According to r2SCAN, Ba2SrZrH2O4 (space group P21/c) has a magnetization M of 0.00 μB/atom. According to r2SCAN, CsLa(CO3)2 (space group C2/c) has a magnetization M of 0.00 μB/atom.